Co4Pt4Cu intermetallic (C2/m, monoclinic) was studied in r2SCAN meta-GGA, where its volume equals 13 A^3/atom.

Within r2SCAN meta-GGA, Gd12Ga4O23 (Pm) (remark: the magnetic order is undecided) is found to have a max. atomic moment of 6.87 Bohr magnetons, a magnetization of 0.59 T and an energy of the lowest non-ferromagnetic order relative to the ferromagnetic state of -3 meV per magnetic atom.

In the lab, YN (Fm-3m) shows a cohesive energy of 1197 kJ/mol (heats of formation). In the lab, YN (cubic, Fm-3m) shows a density of 5.87 g/cm³. Within r2SCAN meta-GGA, YN (yttrium nitride) (P6_3/mmc, hexagonal) is found to have a density ρ of 4.98 g/cm3, a formation energy with respect to competing phases of 105 meV per atom and a cohesive energy of 6.31 eV atom⁻¹.

Within HSE06 hybrid DFT, CuMgZn2AlSe2S3 (C222_1, orthorhombic) is found to have a formation energy from the elements of -1.0 eV atom⁻¹.